{"compound": "zinc-blende gallium(III) arsenide", "space_group": "F-43m", "system": "lanthanum dopant on a gallium site (La_Ga), charge state 0, optimized geometry with off-center La, 1E20 defects/cc", "method": "HSE06 (partly with r²SCAN force constants) + T-matrix and Boltzmann transport", "remark": "the same calculation in r2SCAN missed its lab check; from a small supercell, whose images affect the defect strongly; rough, as an atom is too loosely held to be harmonic", "reduction of the lattice thermal conductivity at 300 K [%]": 63, "added thermal resistivity at 300 K [m K/kW]": 37}
{"compound": "bixbyite indium sesquioxide", "space_group": "Ia-3", "system": "lanthanum dopant on an indium site (La_In), In(C2) site, charge q = 0, n_def = 1e20 cm⁻³", "method": "PBEsol (partly with r²SCAN force constants) + T-matrix and Boltzmann transport", "remark": "the same calculation in r2SCAN missed its lab check", "reduction of the lattice thermal conductivity at 300 K [%]": 11, "added thermal resistivity at 300 K [m K/kW]": 9.9}
{"compound": "rock-salt magnesia", "system": "platinum dopant on a magnesium site (Pt_Mg), 1×10²⁰ cm⁻³ of defects in the +2 charge state, neglecting phonon-carrier scattering", "method": "HSE06 (partly with r²SCAN force constants) + T-matrix and Boltzmann transport", "remark": "the same calculation in r2SCAN missed its lab check on dopants that give free carriers; the defect's scattering is probably a little low", "reduction of the lattice thermal conductivity at 300 K [%]": 34, "added thermal resistivity at 300 K [m K/kW]": 9.5}
{"compound": "zinc-blende GeSi", "space_group": "F-43m", "system": "Sn on Si's site, ordered model, neutral, 1e20 defects/cm³", "method": "HSE06 (partly with r²SCAN force constants) + T-matrix and Boltzmann transport", "remark": "the same calculation in r2SCAN missed its lab check; the real, disordered material conducts heat much less well", "reduction of the lattice thermal conductivity at 300 K [%]": 59, "added thermal resistivity at 300 K [m K/kW]": 11}
{"compound": "IGZO", "space_group": "R3m", "system": "beryllium dopant on a zinc site (Be_Zn), ordered model, q = 0, defect density 1e20 cm⁻³, orientational average", "method": "HSE06 (partly with r²SCAN force constants) + T-matrix and Boltzmann transport", "remark": "the same calculation in r2SCAN missed its lab check; the real, disordered material conducts heat much less well; probably a little high, from the phonon mesh", "reduction of the lattice thermal conductivity at 300 K [%]": 9.6, "added thermal resistivity at 300 K [m K/kW]": 4.2}
{"compound": "wurtzite gallium(III) nitride", "system": "mercury dopant on a gallium site (Hg_Ga), q = -1, defect density 1×10²⁰ cm⁻³, without phonon-carrier scattering, orientational average", "method": "PBEsol (partly with r²SCAN force constants) + T-matrix and Boltzmann transport", "remark": "the same calculation in r2SCAN missed its lab check on dopants that give free carriers; the defect's scattering is probably a little low; from a small supercell, whose images affect the defect strongly", "reduction of the lattice thermal conductivity at 300 K [%]": 61, "added thermal resistivity at 300 K [m K/kW]": 6.8}
{"compound": "4H-SiC", "space_group": "P63mc", "system": "B on C's site, 4H polytype, quasi-cubic (k) C site, charge -1, no free-carrier scattering, 1e20 defects/cm³, averaged over directions", "method": "r²SCAN + T-matrix and Boltzmann transport", "remark": "this method missed its lab check on dopants that give free carriers; the defect's scattering is probably a little low; the change in the bonds probably reaches beyond the atoms calculated", "reduction of the lattice thermal conductivity at 300 K [%]": 7.2, "added thermal resistivity at 300 K [m K/kW]": 0.18}
{"compound": "α-aluminium oxide", "system": "barium dopant on an aluminum site (Ba_Al), q = -1, Ba relaxed off-site, no electron–phonon scattering, defect density 1e20 cm⁻³, isotropic average", "method": "PBEsol (partly with r²SCAN force constants) + T-matrix and Boltzmann transport", "remark": "the same calculation in r2SCAN missed its lab check on dopants that give free carriers; the defect's scattering is probably a little low", "reduction of the lattice thermal conductivity at 300 K [%]": 34, "added thermal resistivity at 300 K [m K/kW]": 14}